{"compound": "LiAuO2", "space_group": "C2/m", "method": "r2SCAN meta-GGA", "D_calc [g/cm3]": 8.68, "formation energy ΔEcp relative to the most competing phases [meV/atom]": 83, "cohesive energy [eV/atom]": 3.58}
{"compound": "Pt3Si", "space_group": "Cmcm", "experiment": "Pt3Si (α, low-temperature, GePt3 type, C2/m): density 17.56 g/cm³", "method": "r2SCAN meta-GGA", "D_calc [g/cm3]": 16.52, "cohesive energy [eV/atom]": 6.01, "DOS(EF) [per eV per atom]": 0.362}
{"compound": "MoW2Cl6", "space_group": "Cmce, orthorhombic", "method": "r2SCAN+rVV10", "D_calc [g/cm3]": 5.06, "formation energy ΔEcp relative to the most competing phases [meV/atom]": 11, "cohesive energy [eV/atom]": 4.41}
{"compound": "In2Pd2Mg", "space_group": "P-3m1, trigonal", "method": "r2SCAN meta-GGA", "D_calc [g/cm3]": 8.03, "formation energy ΔEcp relative to the most competing phases [meV/atom]": -22, "cohesive energy [eV/atom]": 3.56, "DOS(EF) [per eV per atom]": 0.33}
{"compound": "La5Se4S4", "space_group": "I-4, tetragonal", "method": "r2SCAN+rVV10", "D_calc [g/cm3]": 5.42, "formation energy ΔEcp relative to the most competing phases [meV/atom]": 108, "cohesive energy [eV/atom]": 5.68, "DOS(EF) [per eV per atom]": 0.44}
{"compound": "Mg2CaN2", "space_group": "P-3m1, trigonal", "method": "r2SCAN meta-GGA", "D_calc [g/cm3]": 2.96, "formation energy ΔEcp relative to the most competing phases [meV/atom]": -48, "cohesive energy [eV/atom]": 4.00}
{"compound": "WTiO5", "space_group": "Cmcm, orthorhombic", "method": "r2SCAN+U", "D_calc [g/cm3]": 4.37}
{"compound": "MnLiKAs2O6", "space_group": "P21, monoclinic", "method": "r2SCAN+U", "D_calc [g/cm3]": 3.25, "formation energy ΔEcp relative to the most competing phases [meV/atom]": 48}
{"compound": "Ti2InOTe2", "space_group": "P4/mmm, tetragonal", "method": "r2SCAN meta-GGA", "D_calc [g/cm3]": 5.73, "formation energy ΔEcp relative to the most competing phases [meV/atom]": 66, "cohesive energy [eV/atom]": 4.52, "DOS(EF) [per eV per atom]": 0.24}
{"compound": "GaRh2As", "space_group": "Pmc21, orthorhombic", "method": "r2SCAN+rVV10", "D_calc [g/cm3]": 9.66, "cohesive energy [eV/atom]": 5.02, "DOS(EF) [per eV per atom]": 0.409}
{"compound": "V2Pb2O7", "space_group": "C2/m, monoclinic", "experiment": "V2Pb2O7 (chervetite, P21/c): density 6.38 g/cm³ (calculated from X-ray cell)", "method": "r2SCAN meta-GGA", "D_calc [g/cm3]": 5.84, "formation energy ΔEcp relative to the most competing phases [meV/atom]": 6, "cohesive energy [eV/atom]": 5.36}
{"compound": "CoMnP", "space_group": "Pnma, orthorhombic", "method": "r2SCAN meta-GGA", "D_calc [g/cm3]": 7.10, "formation energy ΔEcp relative to the most competing phases [meV/atom]": -103, "cohesive energy [eV/atom]": 4.42, "DOS(EF) [per eV per atom]": 0.29}
{"compound": "CoLaN2", "space_group": "I-42d, tetragonal", "method": "r2SCAN meta-GGA", "D_calc [g/cm3]": 7.10, "formation energy ΔEcp relative to the most competing phases [meV/atom]": 222, "cohesive energy [eV/atom]": 5.13, "DOS(EF) [per eV per atom]": 0.36}
{"compound": "orthorhombic LuLaO3", "method": "r2SCAN meta-GGA", "D_calc [g/cm3]": 8.21, "formation energy ΔEcp relative to the most competing phases [meV/atom]": -12, "cohesive energy [eV/atom]": 7.14}
{"compound": "Ga8SbAs7", "space_group": "F-43m, cubic", "method": "r2SCAN meta-GGA", "D_calc [g/cm3]": 5.33, "formation energy ΔEcp relative to the most competing phases [meV/atom]": 18, "cohesive energy [eV/atom]": 3.23}
{"compound": "PbInNb16Si6C8", "space_group": "P-6, hexagonal", "method": "DFT (PBEsol)", "D_calc [g/cm3]": 7.59, "formation energy ΔEcp relative to the most competing phases [meV/atom]": 96, "DOS(EF) [per eV per atom]": 0.39}